Simulation summary

In₁ on bare anatase TiO2(101); rev-vdW-DF2 (remark: the same calculation in r2SCAN+rVV10 missed its lab check on metal adatoms); adatom binding energy relative to the free atom (negative = bound) -2.471 eV